DFT results

At the Boltzmann equation in r2SCAN+U level, BiFe(BO3)2 [R-3] (remark: without scattering by spins) shows a ratio of the best direction's lattice thermal conductivity to the worst's at 300 K by the Boltzmann equation in r2SCAN+U of 1.17, a lattice thermal conductivity in its worst direction at 300 K by the Boltzmann equation in r2SCAN+U of 4.37 W/(m K) and a mean lattice thermal conductivity in r2SCAN+U at 300 K of 4.88 W/(m K).
According to Boltzmann equation in the hybrid HSE06, γ-Si3N4 [Fd-3m] has a share of the lattice thermal conductivity that is tunnelling between modes at 300 K by the Boltzmann equation in HSE06 of 1.22 %, a ratio of the best direction's lattice thermal conductivity to the worst's at 300 K by the Boltzmann equation in HSE06 of 1.00, a lattice thermal conductivity in its worst direction at 300 K by the Boltzmann equation in HSE06 of 135.34 W/(m K), a mean width of the phonons, as a share of their frequency, at 300 K by the Boltzmann equation in HSE06 of 0.28 % and a mean lattice thermal conductivity in HSE06 at 300 K of 135.34 W/(m K). When Si3N4 (P63/m) is measured, the thermal conductivity is 29 W/(m K) (ceramic, hot-pressed sintered body).
At the HSE06, with a core hole level, TiNbSbO6 [Cc] (element: O) shows a range of the O 1s binding energies over the sites in HSE06 of 0.72 eV.
According to r2SCAN meta-GGA, Sc2CS [P63/mmc] has a volume of 15.3 Å³/atom.
According to r2SCAN meta-GGA, Y2AuGa3 [P3m1] has a bulk modulus of 86 GPa.
At the r2SCAN+rVV10 level, Na5AgI4 [I4/mmm] shows a volume of 32.0 Å³/atom.
According to HSE06 hybrid DFT, CaSeO3 [R-3] has a theoretical band gap of 5.90 eV.
At the HSE06, on the structure from r2SCAN level, Na2Zn2O3 [P21/c] shows an electronic permittivity in HSE06 of 3.22.
At the r2SCAN meta-GGA level, the (010) SrSeO4 surface [P21/c] shows a surface energy of 0.38 J/m2.
According to HSE06 hybrid DFT, Sr2PbO4 [Cmce] (remark: without LO-TO splitting) has a highest zone-center phonon frequency of 661 cm-1.
At the r2SCAN meta-GGA level, Pr2MgGe3 [Pnma] shows a density of 5.95 g/cm³, an energy above competing phases of 7 meV/atom and a states at Fermi level of 0.12 per eV per atom.
At the DFT (PBEsol) level, Sm3Co6Sn5 [Immm] shows a formation energy of -0.38 eV/atom.
According to r2SCAN meta-GGA, Sc11Se12 [Cmmm] has a least plasma energy over polarisations of 3.80 eV, a ratio of the second-greatest to the greatest of the three principal plasma energies of 0.93, a share of sunlight that a flat surface absorbs of 46 %, a transmittance of daylight through a film 10 nm thick of 86 %, a plasmonic quality −ε1/ε2 at 633 nm of 0.63 and a reflectance at 633 nm of 39 %.
At the HSE06 hybrid DFT level, AgMgInTe3 [Cm] shows a theoretical least direct gap of 1.20 eV.
According to r2SCAN meta-GGA, Sm2Mn2Fe15 [R-3m] (remark: 4f moments left out) has a net magnetic moment of 2.36 μB/atom.
At the r2SCAN meta-GGA level, the (001) KCuMnSe3 surface [P21/m] shows a work function of 5.49 eV.